Simulation summary

Formula  System  Theory  Remark  Ec − ε(-/2-) [eV]  ε(-/2-) − Ev [eV]
oxygen interstitial (O_i) in low-density amorphous InGaZnO4, density 5.53 g/cc  site whose q = 0 relaxed structure is a peroxide, In–O distances 2.29 and 2.29 Å to one O and 2.12, 2.22 and 2.31 Å to its partner  DD-PBE0  a learned potential made the glass; not checked against measurements, and a related check on crystals missed; a single hole may be bound too weakly; one site in one model; a lower form exists  1.87  1.61